compound, space group, functional, maximum local magnetic moment [μB], magnetisation μ_0M [T], energy gain of the FM state over the most stable alternative spin configuration [meV per magnetic atom]
Cs2Mn3S4, Ibam, HSE06 hybrid DFT, 4.30, 0.00, -180